Calculations on marcasite FeTe2(001) surface (No. 58) (t_film = 3.9 Å) with GGA-PBE (remark: doubtful) yield an avg. NN distance r_NN of 2.413 angstrom, a slab thickness between the outermost nuclei of 2.569 angstrom and a min. internuclear distance of 2.413 angstrom.

Calculations on GeSiCSn (No. 160) with WC yield a calculated energy gap of 0.00 eV.